First-principles data

Q: What does HSE06 on r²SCAN geometries give for a Ga atom (bonded to 5 O at 1.86 to 1.96 Å) in amorphous indium gallium zinc oxide with an atomic ratio of In:Ga:Zn = 1:2:1 (defect-free, quenched sample 5) (remark: such values missed their lab check; a learned potential made the glass)?
A: The quadrupole coupling C_Q of ⁷¹Ga is 8.2 MHz.

Task: estimate the PBEsol on r²SCAN geometries result for interstitial In diffusion in hexagonal TaSi2 (tantalum disilicide) (P6222) (remark: not checked against measurements).
Answer: migration barrier (along [001]) 1.95 eV, migration barrier (in all three dimensions) 2.22 eV and solution energy at the highest saddle (against bulk In) 7.72 eV